Simulation summary

| Compound | Symmetry | Case | Theory | Remark | Result |
|---|---|---|---|---|---|
| intermetallic Sc2MnNiAu8 | I4/mmm | - | optB86b-vdW+SOC | - | magnetization M 0.32 μB/atom |
| zinc mercury bismuth iodide Zn2HgBiI3 | Pm | - | hybrid DFT (HSE06) | - | average volume per atom 40.6 Å^3/atom |
| intermetallic ZnSn | P-6m2 | - | DFT (PBEsol) | - | calculated band-gap energy 0.00 eV |
| ordered In0.5Ga0.25Al0.25Sb | Amm2 | - | hybrid DFT (HSE06) | - | average volume per atom 32.0 Å^3/atom |
| lead magnesium tin telluride Pb2MgSnTe4 | R3m | - | TASK | - | calculated band-gap energy 0.99 eV |
| BaSrAgBi | F-43m | at 4 GPa | BLYP | without LO-TO splitting | ω_max(Γ) 103 cm^-1 |
| platinum tin antimonide Pt5SnSb | P4/mmm | - | DFT (PBEsol) | without LO-TO splitting | ω_max(Γ) 204 cm^-1 |
| intermetallic Ag2ZnGa | Cmmm | - | DFT (r2SCAN) | - | crystal density 8.997 g/cm^3; mean nearest-neighbour distance 2.801 Å; a-axis lattice constant 5.814 Å; unit-cell parameter b 7.532 Å; cell parameter along the c axis 2.957 Å; average of the 12 shortest interatomic distances from the Ga site 2.845 Å |
| titanium cobalt silicide TiCo2Si | Fm-3m | - | DFT (PBEsol) | - | lowest ω_opt(Γ) (< 0 if imaginary) 225.0 cm^-1 |
| ordered Hg0.2Cd0.8Se0.2Te0.8 | R3m | under biaxial strain of +1.5% in the (0001) plane | DFT (LDA) | - | E(ε) − E(0) 3.534 meV/atom; average in-plane normal stress (+ tensile, − compressive) 1.156 GPa |
| zirconium selenide ZrSe5 | Cmcm | uniaxially strained by -1.6% along [001] | r2SCAN+D3(BJ)-ATM | - | calculated band-gap energy 0.00 eV |
| hcp Rh | P63/mmc | at 12 GPa | DFT (r2SCAN) | - | relative change in volume ΔV/V_0 -3.811 % |